Computed values

1. 2H-barium manganite (P6$_3$/mmc), (11$\bar{2}$0) surface plane, 5.8 Å thick layer: DFT-PBE (remark: not the ground state) ionization energy 4.14 eV
2. ordered InTe$_{0.5}$Se$_{0.5}$ (R3m), nanosheet, 2 layers thick: PBEsol+D3(BJ) (remark: doubtful) ionization energy 5.09 eV